Calculated properties

| Formula | Symmetry | Case | Functional | Remark | Result |
|---|---|---|---|---|---|
| (0001)-oriented trigonal Ag2Au surface | #164 | 7.2 Å thick film | DFT-r2SCAN | doubtful | density of states within about 0.2 eV of the Fermi level 0.306 states/eV per atom |
| (101)-oriented tetragonal TlCu2Se2 surface | #139 | 3.7 Å thick film | DFT-r2SCAN | doubtful | density of states within about 0.2 eV of the Fermi level 0.201 states/eV per atom |
| (100)-oriented Cu2Sb-type manganese aluminum germanide surface | - | 5.8 Å thick film | DFT-PBE | - | density of states within about 0.2 eV of the Fermi level 0.771 states/eV per atom; spin polarisation near the Fermi level -22.58 %; largest spin moment on one atom 2.441 μB |
| TaWMo | Amm2 | - | vdW-DF-cx | - | density of states within about 0.2 eV of the Fermi level 0.470 states/eV per atom |
| Nb2WCrN2 | P4mm | (110) surface, 4.3 Å film | DFT-PBE | doubtful | density of states within about 0.2 eV of the Fermi level 0.683 states/eV per atom |
| Mg2Hg | Pnma | (100) surface, 12.2 Å film | DFT-PBEsol | - | density of states within about 0.2 eV of the Fermi level 0.333 states/eV per atom |
| VIr3 | I4/mmm | (100) surface, 7.6 Å film | DFT-r2SCAN | - | density of states within about 0.2 eV of the Fermi level 0.889 states/eV per atom |
| orthorhombic Ta2AsP | #44 | - | DFT (LDA) | - | density of states within about 0.2 eV of the Fermi level 0.138 states/eV per atom |
| Pd (palladium) | - | (10-10) surface slab, around 14 angstroms thick, outermost palladium swapped out for silver | DFT-PBE | - | density of states within about 0.2 eV of the Fermi level 1.861 states/eV per atom |
| CoZnAsBr | R3m | (11-20) surface, 3.5 Å film | DFT (LDA) | - | density of states within about 0.2 eV of the Fermi level 0.638 states/eV per atom |
| cubic Cu (copper) | #225 | (001) slab, 5.4 Å thick film | DFT (LDA) | doubtful | density of states within about 0.2 eV of the Fermi level 0.347 states/eV per atom |
| orthorhombic Ti2SiGe | #65 | - | vdW-DF-C09 | - | density of states within about 0.2 eV of the Fermi level 0.571 states/eV per atom |